Compound	Space group	Case	Theory	Remark	Result
NaTa3N5	Cmcm	-	HSE06 + SOC	-	ratio of electrical conductivity to relaxation time at 300 K without doping 140 ×10¹⁸ per Ω m s; ratio of electrical conductivity to relaxation time at 600 K without doping 140 ×10¹⁸ per Ω m s; ratio of electrical conductivity to relaxation time at 900 K without doping 130 ×10¹⁸ per Ω m s
Hf3O3N2	Cmc21	hole carriers	HSE06 + SOC	-	Seebeck coefficient α for a doping density of 1e+18/cm³ at 300 K 687 μV K⁻¹; Seebeck coefficient α for a doping density of 1e+19/cm³ at 300 K 489 μV K⁻¹; Seebeck coefficient α for a doping density of 1e+20/cm³ at 300 K 295 μV K⁻¹; Seebeck coefficient α for a doping density of 1e+21/cm³ at 300 K 122 μV K⁻¹
Cs2PbO2	P-1	-	r2SCAN+rVV10	-	heat capacity per unit mass at constant volume and 298 K 0.228 J/g·K
Ge3Te2Se	P-3m1	electrons as charge carriers	r2SCAN + SOC	The undoped crystal's own electrons and holes change the coefficient by 10 μV/K or more up to 10¹⁸ per cm³ at 300 K, up to 10¹⁹ at 600 K and up to 10²⁰ at 900 K, and the second set's often at heavier doping and lower temperature too. Those values, of which some even have their sign reversed, hang on the gap, and on giving electrons and holes the same relaxation time. r2SCAN usually makes a gap too narrow. HSE06 gives these bands a gap of 0.29 eV	Seebeck coefficient α for a doping density of 1e+18/cm³ at 600 K 43 μV K⁻¹; Seebeck coefficient α for a doping density of 1e+19/cm³ at 600 K -155 μV K⁻¹; Seebeck coefficient α for a doping density of 1e+20/cm³ at 600 K -245 μV K⁻¹; Seebeck coefficient α for a doping density of 1e+21/cm³ at 600 K -132 μV K⁻¹
Sr2FeAl3O8	P21	-	r2SCAN+U and HSE06	signs depend on the cell's orientation	e34 0.02 C/m²; e36 -0.11 C/m²
RbNa2Au3As2	R-3m	300 K	r2SCAN+rVV10	-	wavenumber below which vibrational modes carry 50% of the heat current 26 cm-1; wavenumber below which vibrational modes carry 90% of the heat current 77 cm-1
SrMg2Ga2N4	Cm	-	DFT (r2SCAN)	-	mean LO phonon frequency ω_LO 56 meV
TlCuZrSe3	Cmcm	300 K	DFT (r2SCAN)	-	cubic-to-harmonic force ratio in percent at classical thermal displacements 23; percentage contribution of four-phonon processes to the scattering of heat-carrying phonons 20; percentage contribution of tunneling to thermal conductivity 19
SnS (stannous sulfide)	Cmc21	hole carriers	r2SCAN + SOC	-	highest power factor normalised by the relaxation time at 300 K with a Seebeck coefficient of magnitude no less than 100 microvolts per K 6.2 ×10¹⁰ W/(m K² s); highest power factor normalised by the relaxation time at 600 K with a Seebeck coefficient of magnitude no less than 100 microvolts per K 37 ×10¹⁰ W/(m K² s)
FeAsP	P21/c	-	DFT (r2SCAN)	-	heat capacity per unit mass at constant volume and 298 K 0.394 J/g·K
La2FeCrO6	P21/c	at 300 K	r2SCAN+U	-	phonon frequency below which 50% of the heat is carried for a grain size of 100 nm 68 cm-1; phonon frequency below which 90% of the heat is carried for a grain size of 100 nm 262 cm-1
C4H6ClLiN2	Pca21	-	r2SCAN+rVV10	-	phonon cut-off frequency ν_max 3127 cm-1; phonon band center 1005 cm-1; Debye temp. (from avg. phonon frequency) 1928 K; widest phononic band gap 863 cm-1; energy of zero-point lattice vibrations 187.0 meV/atom; heat capacity per unit mass at constant volume and 298 K 1.41 J/g·K
monoclinic cadmium dihydroxide	-	electrons as charge carriers	r2SCAN + SOC	-	highest power factor normalised by the relaxation time at 300 K 2.4 ×10¹⁰ W/(m K² s); highest power factor normalised by the relaxation time at 600 K 6.7 ×10¹⁰ W/(m K² s); highest power factor normalised by the relaxation time at 900 K 12 ×10¹⁰ W/(m K² s)
ordered Hg0.5Cd0.5Te	Pnma	-	r2SCAN and r2SCAN+rVV10	-	highest polar LO phonon frequency 176 cm-1
Ba2VO4	P21/c	-	r2SCAN+U	-	first moment of the normalized barium partial phonon density of states 97 cm-1; first moment of the normalized vanadium partial phonon density of states 342 cm-1; first moment of the normalized oxygen partial phonon density of states 349 cm-1
Ba8ZrTi7O24	I4mm	hole carriers	r2SCAN + SOC	-	Seebeck coefficient α for a doping density of 1e+18/cm³ at 600 K 716 μV K⁻¹; Seebeck coefficient α for a doping density of 1e+19/cm³ at 600 K 518 μV K⁻¹; Seebeck coefficient α for a doping density of 1e+20/cm³ at 600 K 321 μV K⁻¹; Seebeck coefficient α for a doping density of 1e+21/cm³ at 600 K 130 μV K⁻¹
YRhSi	Pnma	-	DFT (r2SCAN)	-	rms atomic displacement of yttrium per Cartesian direction at 0 K 0.038 Å; rms atomic displacement of rhodium per Cartesian direction at 0 K 0.036 Å; rms atomic displacement of silicon per Cartesian direction at 0 K 0.049 Å
Ba2MnF6	P-3m1	-	r2SCAN+U	has imaginary modes	softest phonon mode frequency (negative if unstable) -93 cm-1; phonon cut-off frequency ν_max 450 cm-1
BaCa2WN4	Pmn21	-	DFT (r2SCAN)	-	max. longitudinal piezo coefficient e 0.68 C/m²; piezoelectric coefficient d_33 maximized over crystal orientation 17.9 pC/N; maximum shear piezoelectric coefficient d 27.1 pC/N; hydrostatic d coefficient magnitude 2.7 pC/N; piezoelectric voltage constant g_33 maximized over crystal orientation 142 mV m/N; (k_t²)_max 3.8 %
ErFe3(BO3)4 (erbium ferroborate)	R32	-	r2SCAN+U	4f levels left out	energy above the convex hull 23 meV/atom; density 4.77 g/cm^3; total moment (4f moments not included) 0.00 μB per formula unit
Sc3C4	P4/mnc	-	DFT (r2SCAN)	-	rms atomic displacement of scandium per Cartesian direction at 298 K 0.064 Å; rms atomic displacement of carbon per Cartesian direction at 298 K 0.076 Å
VMoO5 (vanadyl molybdate)	P4/n	-	r2SCAN+U+rVV10	-	net spin moment 0.00 μB/atom
La2PdS3	C2/c	hole carriers	HSE06 + SOC	-	Seebeck coefficient α for a doping density of 1e+18/cm³ at 300 K 572 μV K⁻¹; Seebeck coefficient α for a doping density of 1e+19/cm³ at 300 K 375 μV K⁻¹; Seebeck coefficient α for a doping density of 1e+20/cm³ at 300 K 187 μV K⁻¹; Seebeck coefficient α for a doping density of 1e+21/cm³ at 300 K 38 μV K⁻¹
BaCaMgBi2	Cmc21	-	r2SCAN+rVV10	-	rms atomic displacement of barium per Cartesian direction at 298 K 0.120 Å; rms atomic displacement of calcium per Cartesian direction at 298 K 0.115 Å; rms atomic displacement of magnesium per Cartesian direction at 298 K 0.118 Å; rms atomic displacement of bismuth per Cartesian direction at 298 K 0.106 Å